We ran DFT-PBEsol on Ni3Au2AgSn2 in Amm2 and found that its formation energy is -0.02 eV/atom.
When C3H20N4S10 in Fmm2 is calculated with r²SCAN+rVV10, the formation energy is -0.22 eV/atom.
We ran DFT-PBEsol on TiFe6Ge4Si2 in P6/mmm (remark: doubtful) and found that its formation energy is -0.41 eV/atom.
When Cs3ScBr6 in Fm-3m is calculated with MACE-MPA-0+D3(BJ) (machine-learned potential), the formation energy is -2.05 eV/atom.
We ran PET-OMat-S (machine-learned potential) on MnFe4Co15 in P4/mmm and found that its formation energy is 0.02 eV/atom.
We ran vdW-DF2 on BiSb3As4Te4 in Cm and found that its formation energy is 0.00 eV/atom.
We ran DFT-PBEsol on KCN (potassium cyanide) in Pmmn and found that its formation energy is -0.23 eV/atom. In experiments on KCN (Fm-3m), the formation enthalpy is -113 kJ/mol (298 K).
When VTiMoS6 in P3m1 is calculated with HSE06+D3(BJ), the formation energy is -1.20 eV/atom.